Computed values

When Sr₂Zn₃Ge in Pmm2 is calculated with r2SCAN meta-GGA, the plasma frequency is 3.95 eV, the rms Fermi velocity is 5.58 ×10⁵ m/s, the resistivity times mean free path is 19.1 ×10⁻¹⁶ Ω m², the lowest plasma frequency is 3.64 eV, the highest plasma frequency is 4.18 eV and the resistivity times mean free path along best axis is 17.3 ×10⁻¹⁶ Ω m².
We ran r2SCAN meta-GGA on Sc₄SbAs₂Se in P2/m and found that its plasma frequency is 3.58 eV, its rms Fermi velocity is 6.26 ×10⁵ m/s, its resistivity times mean free path is 24.1 ×10⁻¹⁶ Ω m², its lowest plasma frequency is 3.46 eV, its highest plasma frequency is 3.65 eV and its resistivity times mean free path along best axis is 23.6 ×10⁻¹⁶ Ω m².
When SrMgPt in Pnma is calculated with r2SCAN meta-GGA, the plasma frequency is 3.73 eV, the rms Fermi velocity is 6.39 ×10⁵ m/s, the resistivity times mean free path is 24.1 ×10⁻¹⁶ Ω m², the lowest plasma frequency is 3.36 eV, the highest plasma frequency is 4.06 eV and the resistivity times mean free path along best axis is 19.8 ×10⁻¹⁶ Ω m².
We ran r2SCAN meta-GGA on La2Pd4AgAl3 in P-4m2 and found that its plasma frequency is 4.60 eV, its rms Fermi velocity is 5.43 ×10⁵ m/s, its resistivity times mean free path is 13.1 ×10⁻¹⁶ Ω m², its lowest plasma frequency is 3.35 eV, its highest plasma frequency is 5.11 eV and its resistivity times mean free path along best axis is 10.3 ×10⁻¹⁶ Ω m².